First-principles data

RPBE run on 2H-molybdenum(IV) sulfide, Cl_S-N_S complex, 2H phase, experimental lattice constants, charge state 0, C_3v symmetry finished: average N–Mo bond length over 3 bonds to the defect N = 2.004 Å